First-principles data

1. Ca3Pd4Sn2 [C2/m], Ga substituting for Sn, 1 in 8: r2SCAN+SOC (remark: doubtful: it includes the strain energy of another functional's geometry) substitution energy 0.1 eV
2. ZrVSi2O7 [C2], neutral Cu interstitial, 33-atom cell: EV93 net spin moment of the cell 8.004 μB, largest spin moment on one atom 2.573 μB
3. monoclinic Ag₂Te₂S [C2/m]: PET-OMAD-S (machine-learned potential) volume 26 Å³ per atom
4. tetragonal Ru₂FeCr₁₂ [I4/m]: TM (remark: doubtful: it includes the strain energy of another functional's geometry) energy of mixing from Cr4Ru and Cr4Fe in the I4/m structure 0.386 meV/atom
5. tetragonal W₄C₃ [I4/mmm], N on the C site (NC) (site 2 of 2), 1 in 15: GGA-PBEsol substitution energy -0.3 eV
6. VSe₂, I on the Se site (I_Se) in a sheet, 4.17% I: r²SCAN net spin moment of the cell 13 μB, largest spin moment on one atom 1.359 μB
7. monoclinic CdAt₃ [C2], neutral vacant At site (VAt) (site 2 of 4), 32-atom cell: r²SCAN net spin moment of the cell 1 μB, largest spin moment on one atom 0.170 μB
8. Pd7Au [Fm-3m], Co substituting for Pd (next to 2 Au and 10 Pd), 14.3% Co: LDA (VWN) density of states within about 0.4 eV of the Fermi level 1.460 states/eV per atom, largest spin moment on one atom 2.155 μB
9. orthorhombic Nb₂TiGe₆ [C222]: HSE density of states within about 0.4 eV of the Fermi level 0.248 states/eV per atom, shear modulus (Hill average) 121.6 GPa, Young's modulus (Hill average) 288.7 GPa, Poisson's ratio (Hill average) 0.187, longitudinal speed of sound in a polycrystal 6.362 km/s, transverse speed of sound in a polycrystal 3.949 km/s
10. AlCrTaC, (101̄0)-oriented slab, about 8 Å thick (on the ordered crystal's own axes), with Zr for the outermost Al: HISS calculated band gap 0.0 eV
11. triclinic InCuTeS [P1]: PET-OMat-S+D3(BJ) (machine-learned potential) volume 25 Å³ per atom
12. monoclinic Ca₂TeO₅ [C2/c], neutral Te on the Ca site (TeCa), 32-atom cell: r²SCAN mean outward shift of the defect site's first shell of neighbours 0.086 Å, largest shift of a host atom 0.328 Å